Computed values

InGaZnO4 in the amorphous state, O atom (bonded to 1 In, 1 Ga and 1 Zn; 3.21 Å from the defect) at interstitial H (charge +1; as a hydroxyl; nearest metals Zn at 2.4 Å, In at 2.7 Å, In at 2.9 Å, Zn at 2.9 Å and In at 2.9 Å)
functional: r²SCAN
remark: such values missed their lab check; a learned potential made the glass; includes a lasting rearrangement of the glass
quadrupole coupling C_Q of ¹⁷O: 4.74 MHz
field-gradient asymmetry η: 0.57